{"compound": "tetragonal CaTiO3 perovskite", "system": "-1% uniaxial deformation along [110]", "method": "DFT-PBEsol", "calculated smallest direct gap [eV]": 2.316, "experiment": "unstrained CaTiO3 (orthorhombic perovskite, Pnma): smallest direct gap = 3.5 eV (Gamma-Gamma, approximate)"}
{"compound": "hcp Zn", "space_group": "P63/mmc", "method": "rev-vdW-DF2", "density of states within about 0.2 eV of the Fermi level [states/eV per atom]": 0.195, "mean Fermi velocity [10⁵ m/s]": 14.05, "Drude plasma energy (mean over directions) [eV]": 9.133, "Drude plasma energy (in the basal plane) [eV]": 8.561, "Drude plasma energy (along c) [eV]": 10.18, "resistivity times mean free path, ρλ (mean over directions) [10⁻¹⁶ Ω m²]": 9.263, "experiment": "plasma energy = 10 eV, plasma energy = 10.01 eV"}
{"compound": "cubic Rh1 Ru1", "space_group": "Pm-3m, No. 221", "method": "DFT-PBE", "calculated band gap [eV]": 0.00}
{"compound": "Mo3Al8", "space_group": "C2/m", "system": "-3% uniaxial strain along [010]", "method": "DFT-PBEsol", "volume [Å³/atom]": 14.7}
{"compound": "Ga2PSb", "space_group": "P3m1", "method": "MS2", "density of states within about 0.2 eV of the Fermi level [states/eV per atom]": 0.033}
{"compound": "monoclinic B4 Co1 Fe2 Ni1", "space_group": "Pm, No. 6", "system": "(001) in-plane biaxial strain of +2%, no out-of-plane cell relaxation", "method": "PET-OMat-S (machine-learned potential)", "energy relative to the unstrained cell [meV/atom]": 11.92, "mean in-plane stress, positive in tension [GPa]": 11.54}
{"compound": "WMoSe4", "space_group": "Pmma", "system": "+3% biaxial strain in the (100) plane, other dimensions held", "method": "PBE+D3(BJ)", "lowest optical phonon at the zone centre (negative if imaginary) [cm⁻¹]": 23.86, "mean electronic relative permittivity": 13.85, "long-wavelength refractive index (mean over directions)": 3.722}
{"compound": "rhombohedral Br3 Cs2 I3 Se1", "space_group": "R3m, No. 160", "method": "DFT-PBE", "remark": "doubtful: it includes the strain energy of another functional's geometry", "energy of formation [eV/atom]": -0.94}